Simulation summary

At the LAK on r2SCAN geometries level, Ge:Pb (Fd-3m, [Pb] = 3.4×10²⁰ cm⁻³, 0.781% of Ge sites) (periodic arrangement of neutral dopant atoms, undoped bulk r2SCAN cell dimensions, without spin-orbit coupling, E_CBM evaluated at L) (remark: not checked against measurements) shows a VBM energy of the doped crystal relative to the pristine VBM, after alignment at the host cores of 0.027 eV, an unfolded spectral weight of the valence band maximum of 98 %, a Pb character at the top of the valence band of 1.7 %, a conduction-band shift ΔE_c relative to the undoped crystal, aligned at the host cores of 0.001 eV, a Bloch spectral weight of the CB edge of 99 % and a proportion of the CBM wavefunction residing on Pb of 0.4 %. According to HSE06 on r2SCAN geometries, BAs (F-43m) with C on 6.25% of the B sites (2.3×10²¹ cm⁻³) (periodic array of neutral dopants, at the undoped r2SCAN lattice, no spin-orbit coupling) (remark: not checked against measurements) has a VBM energy of the doped crystal relative to the pristine VBM, after alignment at the host cores of -0.129 eV, an unfolded spectral weight of the valence band maximum of 98 %, a C character at the top of the valence band of 2.9 %, a conduction-band shift ΔE_c relative to the undoped crystal, aligned at the host cores of -0.262 eV, a Bloch spectral weight of the CB edge of 86 % and a proportion of the CBM wavefunction residing on C of 9.5 %. According to HSE06 on r2SCAN geometries, 3C-SiC (F-43m) with Mg on 6.25% of the C sites (3.0×10²¹ cm⁻³) (periodic array of neutral dopants, at the undoped r2SCAN lattice, site symmetry 3m, no spin-orbit coupling) (remark: not checked against measurements; another form is close in energy, and other methods may prefer it) has a VBM energy of the doped crystal relative to the pristine VBM, after alignment at the host cores of -0.328 eV, an unfolded spectral weight of the valence band maximum of 63 % and a Mg character at the top of the valence band of 0.5 %. At the HSE06 on r2SCAN geometries level, hexagonal SiC (4H, P6₃mc) with 1.3×10²¹ V atoms/cm³ occupying 2.78% of the Si positions (ordered neutral k-site dopants, 4 C neighbors, undoped-host lattice (r2SCAN), site sym. m, w/o SOC) (remark: not checked against measurements; another form is close in energy, and other methods may prefer it) shows a VBM energy of the doped crystal relative to the pristine VBM, after alignment at the host cores of -0.088 eV, an unfolded spectral weight of the valence band maximum of 92 %, a V character at the top of the valence band of 1.3 %, an exchange splitting of the valence band maximum (minority minus majority spin) of 0.005 eV, a conduction-band shift ΔE_c relative to the undoped crystal, aligned at the host cores of -0.075 eV and a Bloch spectral weight of the CB edge of 80 %. According to r2SCAN, InSb:Bi (F-43m, N_Bi = 4.5×10²⁰ cm⁻³, 3.12% of Sb sites) (periodic dopant array, charge state q = 0, cell fixed to the undoped r2SCAN+rVV10 lattice, no SOC) (remark: not checked against measurements) has a VBM energy of the doped crystal relative to the pristine VBM, after alignment at the host cores of 0.015 eV, an unfolded spectral weight of the valence band maximum of 100 %, a Bi character at the top of the valence band of 2.6 %, a conduction-band shift ΔE_c relative to the undoped crystal, aligned at the host cores of -0.025 eV, a Bloch spectral weight of the CB edge of 99 % and a proportion of the CBM wavefunction residing on Bi of 1.4 %. According to LAK on r2SCAN geometries, Bi-substituted GaN (P63mc, N-site dopant fraction 6.25%, dopant concentration 2.7×10²¹ cm⁻³) (periodic dopants in charge state q = 0, undoped lattice parameters from r2SCAN, w/o SOC) (remark: not checked against measurements; the doped cell is a semimetal) has a VBM energy of the doped crystal relative to the pristine VBM, after alignment at the host cores of -0.194 eV, an unfolded spectral weight of the valence band maximum of 64 %, a Bi character at the top of the valence band of 0.6 %, a conduction-band shift ΔE_c relative to the undoped crystal, aligned at the host cores of -0.146 eV, a Bloch spectral weight of the CB edge of 77 % and a proportion of the CBM wavefunction residing on Bi of 0.8 %. At the TASK on r2SCAN+rVV10 geometries level, 2H-MoTe2 (space group P63/mmc) with Br replacing 2.08% of the Te atoms (5.4×10²⁰ cm⁻³) (bulk layered material, dopants in the neutral charge state, periodically repeated, pristine-host r2SCAN+rVV10 cell, Cs (m) point symmetry at the dopant site, without SOC) (remark: not checked against measurements; another form is close in energy, and other methods may prefer it) shows a VBM energy of the doped crystal relative to the pristine VBM, after alignment at the host cores of -0.022 eV, an unfolded spectral weight of the valence band maximum of 97 %, a Br character at the top of the valence band of 0.1 %, an exchange splitting of the valence band maximum (minority minus majority spin) of 0.024 eV, a conduction-band shift ΔE_c relative to the undoped crystal, aligned at the host cores of -0.019 eV and a Bloch spectral weight of the CB edge of 79 %. According to TASK on r2SCAN geometries, InGaZnO4 (space group R3m) doped with 1.4×10²¹ cm⁻³ Mn on 11.1% of the In sites (Ga and Zn ordered into separate layers, periodic impurities in the neutral charge state, lattice vectors from r2SCAN before doping, SOC off) (remark: not checked against measurements) has a VBM energy of the doped crystal relative to the pristine VBM, after alignment at the host cores of -0.002 eV, an unfolded spectral weight of the valence band maximum of 97 %, a Mn character at the top of the valence band of 0.2 %, an exchange splitting of the valence band maximum (minority minus majority spin) of -0.001 eV, a conduction-band shift ΔE_c relative to the undoped crystal, aligned at the host cores of 0.091 eV and a Bloch spectral weight of the CB edge of 98 %. According to r2SCAN, InGaZnO4 (R3m) with [Sr_Zn] = 7.7×10²⁰ cm⁻³ (6.25% of all Zn sites) (Ga and Zn ordered into separate layers, periodic C_1h impurity centers in the neutral charge state, lattice vectors from r2SCAN before doping, SOC off) (remark: not checked against measurements) has a VBM energy of the doped crystal relative to the pristine VBM, after alignment at the host cores of -0.034 eV, an unfolded spectral weight of the valence band maximum of 90 %, a Sr character at the top of the valence band of 0.3 %, a conduction-band shift ΔE_c relative to the undoped crystal, aligned at the host cores of 0.050 eV, a Bloch spectral weight of the CB edge of 97 % and a proportion of the CBM wavefunction residing on Sr of 0.3 %. According to HSE06 on r2SCAN geometries, Ge (Fd-3m) substitutionally doped with 1.4×10²¹ cm⁻³ Cd (3.12 at.%) (periodic arrangement of neutral dopant atoms, undoped bulk r2SCAN cell dimensions, without spin-orbit coupling, E_CBM evaluated at L) (remark: not checked against measurements) has a VBM energy of the doped crystal relative to the pristine VBM, after alignment at the host cores of 0.463 eV, an unfolded spectral weight of the valence band maximum of 79 %, a Cd character at the top of the valence band of 7.5 %, a conduction-band shift ΔE_c relative to the undoped crystal, aligned at the host cores of 0.130 eV, a Bloch spectral weight of the CB edge of 86 % and a proportion of the CBM wavefunction residing on Cd of 0.9 %. According to r2SCAN, Si-doped GaAlAs2 (P-4m2, 1.4×10²¹ cm⁻³, 12.5% of Ga sites substituted) (long-range-ordered alloy, regularly spaced neutral dopants, constrained to the pristine r2SCAN cell, no SO coupling) (remark: not checked against measurements) has a VBM energy of the doped crystal relative to the pristine VBM, after alignment at the host cores of -0.095 eV, an unfolded spectral weight of the valence band maximum of 97 %, a Si character at the top of the valence band of 0.7 %, a conduction-band shift ΔE_c relative to the undoped crystal, aligned at the host cores of -0.192 eV, a Bloch spectral weight of the CB edge of 96 % and a proportion of the CBM wavefunction residing on Si of 7.6 %. According to HSE06 on r2SCAN geometries, Ge-substituted AlN (P63mc, Al-site dopant fraction 2.78%, dopant concentration 1.3×10²¹ cm⁻³) (periodic dopants in charge state q = 0, undoped lattice parameters from r2SCAN, w/o SOC) (remark: not checked against measurements) has a VBM energy of the doped crystal relative to the pristine VBM, after alignment at the host cores of -0.002 eV, an unfolded spectral weight of the valence band maximum of 95 %, a Ge character at the top of the valence band of 0.8 % and an exchange splitting of the valence band maximum (minority minus majority spin) of 0.056 eV. According to TASK on r2SCAN geometries, 4H-SiC (space group P6₃mc) with 0.781% of the C atoms replaced by Bi (3.8×10²⁰ cm⁻³) (dopants: neutral and periodic, site: hexagonal, neighbors: 4 Si, lattice: undoped r2SCAN, site symmetry: 3m, SOC: off) (remark: not checked against measurements; another form is close in energy, and other methods may prefer it; its carriers are neither clearly free nor bound) has a VBM energy of the doped crystal relative to the pristine VBM, after alignment at the host cores of -0.082 eV, an unfolded spectral weight of the valence band maximum of 82 %, a Bi character at the top of the valence band of 1.0 % and an exchange splitting of the valence band maximum (minority minus majority spin) of 0.002 eV. At the TASK on r2SCAN geometries level, SiGe:V (F-43m, N_V = 3.7×10²⁰ cm⁻³, 1.56% of Si sites) (long-range-ordered alloy, regularly spaced neutral dopants, constrained to the pristine r2SCAN cell, no SO coupling) (remark: not checked against measurements) shows a VBM energy of the doped crystal relative to the pristine VBM, after alignment at the host cores of -0.017 eV, an unfolded spectral weight of the valence band maximum of 92 %, a V character at the top of the valence band of 5.7 %, an exchange splitting of the valence band maximum (minority minus majority spin) of 0.115 eV, a conduction-band shift ΔE_c relative to the undoped crystal, aligned at the host cores of 0.023 eV and a Bloch spectral weight of the CB edge of 83 %. According to HSE06 on r2SCAN geometries, monoclinic β-Ga2O3 (C2/m) with 8.33% of the Ga atoms replaced by Pb (3.2×10²¹ cm⁻³) (r2SCAN cell dimensions of the dopant-free crystal, periodic neutral dopants on 6-coordinate sites with O ligands, local point group m, spin-orbit effects excluded) (remark: not checked against measurements) has a VBM energy of the doped crystal relative to the pristine VBM, after alignment at the host cores of -0.029 eV, an unfolded spectral weight of the valence band maximum of 77 %, a Pb character at the top of the valence band of 0.6 % and an exchange splitting of the valence band maximum (minority minus majority spin) of 0.088 eV. According to HSE06 on r2SCAN geometries, Cu-doped ZnTe (F-43m, 6.25% of Zn sites substituted, 1.1×10²¹ cm⁻³) (periodic dopant array, charge state q = 0, cell fixed to the undoped r2SCAN+rVV10 lattice, no SOC) (remark: not checked against measurements) has a VBM energy of the doped crystal relative to the pristine VBM, after alignment at the host cores of 0.191 eV, an unfolded spectral weight of the valence band maximum of 93 %, a Cu character at the top of the valence band of 7.7 %, a conduction-band shift ΔE_c relative to the undoped crystal, aligned at the host cores of 0.074 eV, a Bloch spectral weight of the CB edge of 98 % and a proportion of the CBM wavefunction residing on Cu of 1.2 %. According to TASK on r2SCAN geometries, GaSb:Mg (F-43m, N_Mg = 5.5×10²⁰ cm⁻³, 3.12% of Ga sites) (periodic dopant array, charge state q = 0, cell fixed to the undoped r2SCAN+rVV10 lattice, no SOC) (remark: not checked against measurements) has a VBM energy of the doped crystal relative to the pristine VBM, after alignment at the host cores of 0.055 eV, an unfolded spectral weight of the valence band maximum of 98 %, a Mg character at the top of the valence band of 0.3 %, a conduction-band shift ΔE_c relative to the undoped crystal, aligned at the host cores of 0.090 eV, a Bloch spectral weight of the CB edge of 93 % and a proportion of the CBM wavefunction residing on Mg of 0.0 %. According to HSE06 on r2SCAN+rVV10 geometries, substitutionally doped 2H-WS2 (P63/mmc, I on S, site fraction 6.25%, N_I = 2.3×10²¹ cm⁻³) (layered crystal in bulk form, neutral dopant superlattice, r2SCAN+rVV10 cell parameters of the undoped host, SOC excluded) (remark: not checked against measurements; its carriers are neither clearly free nor bound) has a VBM energy of the doped crystal relative to the pristine VBM, after alignment at the host cores of -0.020 eV, an unfolded spectral weight of the valence band maximum of 94 % and an I character at the top of the valence band of 0.5 %. At the r2SCAN level, 4H-SiC (P63mc) with N on 0.781% of the Si sites (3.8×10²⁰ cm⁻³) (periodic array of neutral dopants, site beside 4 C (quasi-cubic), at the undoped r2SCAN lattice, site symmetry m, no spin-orbit coupling) (remark: not checked against measurements; another form is close in energy, and other methods may prefer it) shows a VBM energy of the doped crystal relative to the pristine VBM, after alignment at the host cores of -0.008 eV, an unfolded spectral weight of the valence band maximum of 85 %, a N character at the top of the valence band of 0.5 %, an exchange splitting of the valence band maximum (minority minus majority spin) of -0.053 eV, a conduction-band shift ΔE_c relative to the undoped crystal, aligned at the host cores of 0.004 eV and a Bloch spectral weight of the CB edge of 92 %. At the TASK on r2SCAN geometries level, GaSb:Te (F-43m, N_Te = 2.7×10²⁰ cm⁻³, 1.56% of Sb sites) (periodic dopant array, charge state q = 0, cell fixed to the undoped r2SCAN+rVV10 lattice, no SOC) (remark: not checked against measurements) shows a VBM energy of the doped crystal relative to the pristine VBM, after alignment at the host cores of -0.036 eV, an unfolded spectral weight of the valence band maximum of 99 %, a Te character at the top of the valence band of 0.7 %, a conduction-band shift ΔE_c relative to the undoped crystal, aligned at the host cores of -0.072 eV, a Bloch spectral weight of the CB edge of 91 % and a proportion of the CBM wavefunction residing on Te of 1.7 %. At the TASK on r2SCAN geometries level, InGaZnO4 (R3m) with [Hf_In] = 4.9×10²⁰ cm⁻³ (4% of all In sites) (layered host with Ga and Zn in separate planes, neutral periodic dopants, undoped r2SCAN lattice kept, Wyckoff site symmetry 3m, no SOC) (remark: not checked against measurements; another form is close in energy, and other methods may prefer it) shows a VBM energy of the doped crystal relative to the pristine VBM, after alignment at the host cores of -0.006 eV, an unfolded spectral weight of the valence band maximum of 100 %, a Hf character at the top of the valence band of 0.0 %, a conduction-band shift ΔE_c relative to the undoped crystal, aligned at the host cores of -0.005 eV, a Bloch spectral weight of the CB edge of 100 % and a proportion of the CBM wavefunction residing on Hf of 0.4 %. At the LAK on r2SCAN geometries level, 3C-SiC (F-43m) with Pb on 1.56% of the Si sites (7.6×10²⁰ cm⁻³) (periodic array of neutral dopants, at the undoped r2SCAN lattice, no spin-orbit coupling) (remark: not checked against measurements) shows a VBM energy of the doped crystal relative to the pristine VBM, after alignment at the host cores of 0.059 eV, an unfolded spectral weight of the valence band maximum of 82 %, a Pb character at the top of the valence band of 4.5 %, a conduction-band shift ΔE_c relative to the undoped crystal, aligned at the host cores of 0.027 eV, a Bloch spectral weight of the CB edge of 98 % and a proportion of the CBM wavefunction residing on Pb of 1.4 %. At the r2SCAN level, GaSb:Cd (F-43m, N_Cd = 2.7×10²⁰ cm⁻³, 1.56% of Ga sites) (periodic dopant array, charge state q = 0, cell fixed to the undoped r2SCAN+rVV10 lattice, no SOC) (remark: not checked against measurements) shows a VBM energy of the doped crystal relative to the pristine VBM, after alignment at the host cores of 0.056 eV, an unfolded spectral weight of the valence band maximum of 96 %, a Cd character at the top of the valence band of 1.2 %, a conduction-band shift ΔE_c relative to the undoped crystal, aligned at the host cores of 0.030 eV, a Bloch spectral weight of the CB edge of 97 % and a proportion of the CBM wavefunction residing on Cd of 0.1 %. According to HSE06 on r2SCAN geometries, InAs:Ca (F-43m, N_Ca = 5.6×10²⁰ cm⁻³, 3.12% of In sites) (periodic dopant array, charge state q = 0, cell fixed to the undoped r2SCAN+rVV10 lattice, no SOC) (remark: not checked against measurements) has a VBM energy of the doped crystal relative to the pristine VBM, after alignment at the host cores of 0.031 eV, an unfolded spectral weight of the valence band maximum of 98 %, a Ca character at the top of the valence band of 1.4 %, a conduction-band shift ΔE_c relative to the undoped crystal, aligned at the host cores of 0.121 eV, a Bloch spectral weight of the CB edge of 92 % and a proportion of the CBM wavefunction residing on Ca of 0.1 %. According to r2SCAN, rutile GeO2 (P42/mnm) with Sb on 6.25% of the Ge sites (2.2×10²¹ cm⁻³) (periodic array of neutral dopants, at the undoped r2SCAN lattice, no spin-orbit coupling) (remark: not checked against measurements) has a VBM energy of the doped crystal relative to the pristine VBM, after alignment at the host cores of -0.104 eV, an unfolded spectral weight of the valence band maximum of 98 %, a Sb character at the top of the valence band of 0.0 %, a conduction-band shift ΔE_c relative to the undoped crystal, aligned at the host cores of -0.166 eV, a Bloch spectral weight of the CB edge of 99 % and a proportion of the CBM wavefunction residing on Sb of 7.7 %. According to r2SCAN, AlP (F-43m) with S on 6.25% of the P sites (1.5×10²¹ cm⁻³) (periodic array of neutral dopants, at the undoped r2SCAN lattice, no spin-orbit coupling) (remark: not checked against measurements) has a VBM energy of the doped crystal relative to the pristine VBM, after alignment at the host cores of -0.110 eV, an unfolded spectral weight of the valence band maximum of 95 %, a S character at the top of the valence band of 1.7 %, a conduction-band shift ΔE_c relative to the undoped crystal, aligned at the host cores of -0.063 eV, a Bloch spectral weight of the CB edge of 99 % and a proportion of the CBM wavefunction residing on S of 3.7 %. At the r2SCAN level, GaAlAs2 (P-4m2) with C on 6.25% of the Ga sites (6.8×10²⁰ cm⁻³) (ordered alloy, periodic array of neutral dopants, at the undoped r2SCAN lattice, no spin-orbit coupling) (remark: not checked against measurements) shows a VBM energy of the doped crystal relative to the pristine VBM, after alignment at the host cores of -0.013 eV, an unfolded spectral weight of the valence band maximum of 97 %, a C character at the top of the valence band of 0.5 % and an exchange splitting of the valence band maximum (minority minus majority spin) of 0.007 eV. According to LAK on r2SCAN geometries, Zn2SnO4 (P4122) with Ti replacing 12.5% of the Sn atoms, i.e. 1.5×10²¹ Ti atoms per cm³ (periodic dopants in charge state q = 0, undoped lattice parameters from r2SCAN, w/o SOC) (remark: not checked against measurements) has a VBM energy of the doped crystal relative to the pristine VBM, after alignment at the host cores of -0.004 eV, an unfolded spectral weight of the valence band maximum of 98 %, a Ti character at the top of the valence band of 0.2 %, a conduction-band shift ΔE_c relative to the undoped crystal, aligned at the host cores of 0.157 eV, a Bloch spectral weight of the CB edge of 95 % and a proportion of the CBM wavefunction residing on Ti of 0.7 %. At the LAK on r2SCAN geometries level, GaP:Si (F-43m, N_Si = 7.7×10²⁰ cm⁻³, 3.12% of Ga sites) (periodic dopants in charge state q = 0, undoped lattice parameters from r2SCAN, w/o SOC) (remark: not checked against measurements) shows a VBM energy of the doped crystal relative to the pristine VBM, after alignment at the host cores of -0.057 eV, an unfolded spectral weight of the valence band maximum of 98 %, a Si character at the top of the valence band of 0.3 %, a conduction-band shift ΔE_c relative to the undoped crystal, aligned at the host cores of -0.115 eV, a Bloch spectral weight of the CB edge of 88 % and a proportion of the CBM wavefunction residing on Si of 5.3 %. According to HSE06 on r2SCAN geometries, InGaZnO4 (R3m) with Sc on 11.1% of the In sites (1.4×10²¹ cm⁻³) (crystal with Ga and Zn in separate layers, periodic array of neutral dopants, at the undoped r2SCAN lattice, no spin-orbit coupling) (remark: not checked against measurements) has a VBM energy of the doped crystal relative to the pristine VBM, after alignment at the host cores of 0.002 eV, an unfolded spectral weight of the valence band maximum of 99 %, a Sc character at the top of the valence band of 0.1 %, a conduction-band shift ΔE_c relative to the undoped crystal, aligned at the host cores of 0.126 eV, a Bloch spectral weight of the CB edge of 98 % and a proportion of the CBM wavefunction residing on Sc of 0.8 %. At the r2SCAN level, Al-doped ZnTe (F-43m, 6.25% of Zn sites substituted, 1.1×10²¹ cm⁻³) (periodic dopant array, charge state q = 0, cell fixed to the undoped r2SCAN+rVV10 lattice, no SOC) (remark: not checked against measurements) shows a VBM energy of the doped crystal relative to the pristine VBM, after alignment at the host cores of -0.100 eV, an unfolded spectral weight of the valence band maximum of 97 %, an Al character at the top of the valence band of 0.2 %, a conduction-band shift ΔE_c relative to the undoped crystal, aligned at the host cores of -0.110 eV, a Bloch spectral weight of the CB edge of 97 % and a proportion of the CBM wavefunction residing on Al of 5.1 %. According to TASK on r2SCAN geometries, InSb:Te (F-43m, N_Te = 9.0×10²⁰ cm⁻³, 6.25% of Sb sites) (periodic dopant array, charge state q = 0, cell fixed to the undoped r2SCAN+rVV10 lattice, no SOC) (remark: not checked against measurements) has a VBM energy of the doped crystal relative to the pristine VBM, after alignment at the host cores of -0.123 eV, an unfolded spectral weight of the valence band maximum of 97 %, a Te character at the top of the valence band of 3.0 %, a conduction-band shift ΔE_c relative to the undoped crystal, aligned at the host cores of -0.129 eV, a Bloch spectral weight of the CB edge of 99 % and a proportion of the CBM wavefunction residing on Te of 2.5 %.